Calculated properties

C3O6N8 (space group #18) by r2SCAN+rVV10 -> density 2.01 g/cm³, energy above competing phases 919 meV/atom, cohesive energy 4.46 eV/atom
Y6MnBi2 (space group #189) by Meep, on r2SCAN -> wire-grid extinction ratio at 193 nm 16.6 dB, wire-grid transmittance at 193 nm 28 %
Sr4GaSi3 (space group #25), (0 0 1) facet by r2SCAN -> surface energy 0.4 J/m²
LuFe2ScO6 (space group #143) by r2SCAN -> volume 11 Å³ per atom